clean Si(111) (2×2) reconstructed with adatoms, reaction SiCl4(g) → SiCl3* + Cl* (dissociative adsorption; SiCl3 goes to the Si rest atom and Cl to the Si adatom) at an adatom and the nearest rest atom (bare Si and bare Si), slab area 1.54 nm² per cell by transition-state theory on rev-vdW-DF2//r2SCAN+rVV10 (remark: r2SCAN+rVV10 missed its lab check on barriers; the saddle may be that of another motion; this method's largest rise lies between other states) -> log10(r/s⁻¹) per free site from the gas at 1 Torr and 400 °C 3.1, log10(r/s⁻¹) per free site from the gas at 1 Torr and 600 °C 2.8, log10(r/s⁻¹) per free site from the gas at 1 Torr and 800 °C 2.6, log10(r/s⁻¹) per free site from the gas at 1 Torr and 1000 °C 2.5, common logarithm of the rate coefficient in s⁻¹ for reaction from the adsorbed state at T = 400 °C 10.2, common logarithm of the rate coefficient in s⁻¹ for reaction from the adsorbed state at T = 600 °C 10.5
Al(iPr-amd)I2 adsorbed on Al-terminated Ni₂Al₃(101̄1), iPr-amd: N,N'-diisopropylacetamidinate by optB88-vdW//rev-vdW-DF2 (remark: the same calculation in rev-vdW-DF2 missed its lab check; some starts fell apart, so it may be short-lived) -> energy of adsorption (negative = exothermic) -2.32 eV, formation energy (reference states: Al(s), CH₄(g), NH₃(g), HI(g), H₂(g)) 0.58 eV
atomic I on Si-terminated NiSi₂(111) with 6.1 I per nm² preadsorbed, cell cross-section 1.15 nm^2 by r2SCAN+rVV10//rev-vdW-DF2 (remark: the same calculation in rev-vdW-DF2 missed its lab check on clean surfaces) -> energy of adsorption (negative = exothermic) -2.10 eV, adsorption energy difference from the bare surface (positive if weaker) 0.49 eV
Sn diffusion along the coincidence interface of Mo(001) with TiN(001), 8:9 coincidence cell, rotation angle 45°, TiN strained by -0.7% and -0.7% by DFT (r2SCAN) (remark: this method missed its lab check; an idealized interface) -> E_seg relative to the most stable bulk Mo site (negative = bound) -1.32 eV
amorphous In-Ga oxide (In:Ga = 1:1), In atom (bonded to 5 O; 3.61 Å from the defect) at interstitial H (charge -1; as H on metal; nearest metals Ga at 1.7 Å, In at 1.8 Å, Ga at 2.7 Å, In at 3.1 Å and Ga at 3.3 Å) by DFT (r2SCAN) (remark: not checked against measurements; a learned potential made the glass; usually not the lowest form at this charge; includes a lasting rearrangement of the glass; without the cell's charged background, about 0.2 eV higher per unit of positive charge; with the core hole its sign may differ) -> initial-state In 1s core-level binding energy shift relative to the In average in the defect-free film 0.10 eV, In 1s binding energy shift in the initial-state approximation, relative to the same atom without the defect 0.02 eV
amorphous ternary oxide containing indium and gallium in a mole ratio of 1 to 5, Ga atom (with a share of the trapped electrons; neighbours O at 1.89, 1.94 and 1.96 Å; nearest metal Ga at 2.55 Å; 1.41 Å from the defect) at an O vacancy (charge 0; the missing O was bonded to 3 Ga; nearest metals Ga at 1.4 Å, Ga at 1.7 Å, Ga at 2.8 Å, Ga at 3.1 Å and Ga at 3.3 Å) by DFT (r2SCAN) (remark: not checked against measurements; a learned potential made the glass; includes a lasting rearrangement of the glass; with the core hole its sign may differ) -> initial-state Ga 1s core-level binding energy shift relative to the Ga average in the defect-free film -0.34 eV, Ga 1s binding energy shift in the initial-state approximation, relative to the same atom without the defect -0.12 eV
Σ3 (112)[11̄0] symmetric tilt grain-boundary diffusion of the substitutional Nb–vacancy pair, vacancy on Ni sites, in CsCl-type NiAl by DFT (r2SCAN) (remark: not checked against measurements; a path might leave an antisite behind; may depend on the cell's width; a lower path may exist) -> Em along [11̄0] 2.83 eV, lowest-direction migration energy relative to bulk 0.08 eV, migration barrier in the easiest direction minus the bulk's, plus the segregation energy -0.79 eV
BAs (F4̄3m), biaxial tension, εxx = εyy, σzz = 0, z ⊥ (100) by DFT (r2SCAN) -> average in-plane true stress at 0.8% biaxial strain 2.51 GPa, average in-plane true stress at 2% biaxial strain 5.98 GPa, average in-plane true stress at 4% biaxial strain 11.1 GPa, average in-plane true stress at 6% biaxial strain 15.4 GPa, average in-plane true stress at 8% biaxial strain 19.0 GPa, average in-plane true stress at 10% biaxial strain 21.9 GPa
amorphous ternary oxide containing indium and zinc in a mole ratio of 5 to 1, O atom (bonded to 4 In; 2.86 Å from the defect) at interstitial H (charge -1; as a hydroxyl; nearest metals Zn at 2.4 Å, In at 2.6 Å, In at 2.6 Å, In at 2.7 Å and In at 2.9 Å) by DFT (r2SCAN) (remark: not checked against measurements; a learned potential made the glass; metals trap two of the electrons, and in HSE06 such forms are almost never as stable as charge +1; includes a lasting rearrangement of the glass; without the cell's charged background, about 0.2 eV higher per unit of positive charge; with the core hole its sign may differ) -> initial-state O 1s core-level binding energy shift relative to the O average in the defect-free film 0.30 eV, O 1s binding energy shift in the initial-state approximation, relative to the same atom without the defect 0.07 eV
SiH₂I₂* → SiH₂I* + I* over Si-terminated tetragonal MoSi₂(112) in the presence of 9.7 CO per nm², cell cross-section 1.24 nm^2 by harmonic transition-state theory on RPBE//rev-vdW-DF2 (remark: the layer has a lower arrangement that the search missed; the barrier may be too high, as the path starts above the reactants' lowest state; the surface itself rearranges; counts from the reactant's rearranged layer; the top may be too high, as its layer is in a higher form than the reactant's; may include a further rebuilding of the surface) -> log10(sr) at 300 °C, with sr the reactive sticking coefficient without blocking by the layer -30.6
the reaction SiCl3CH2CHCH2* → SiCl2CH2CHCH2* + Cl* on Co/Si-terminated CoSi2(110) by RPBE//rev-vdW-DF2 (remark: not checked against measurements) -> ΔEr (each adsorbed species calculated separately) -0.68 eV
H₂O₂ cleavage of the Ga-N bond in Ga(NH₂)₂(NH₃)-NHGa(NH₂)₂(NH₃), a cluster model of GaN, in aqueous solution, with the O-O bond of H₂O₂ left intact, 3 additional explicit H₂O, etchant at 1 mol L⁻¹, path starting with binding of the new group at the metal center by ωB97M-V/C-PCM//B3LYP-D4 (remark: this method missed its lab check; includes the metal's uptake of water; the metal may hold too few waters; forms with a further bridge, which can be much lower, were left out) -> G_rel of the reactant complex (RC) at 25 °C, with the infinitely separated reactants set to zero -97.0 kJ mol⁻¹, ΔG of TS1 for Ga-O bond formation at 25 °C with respect to the separate reactants -64.8 kJ mol⁻¹, free energy at 25 °C of the intermediate with the bond unbroken and a new non-aqua ligand on the metal centre, relative to the isolated reactants -93.6 kJ mol⁻¹, ΔG‡(TS2) with respect to the separated reactants for Ga–N bond scission at 25 °C -61.1 kJ mol⁻¹, ΔGPC relative to isolated reactants (T = 25 °C) -113.8 kJ mol⁻¹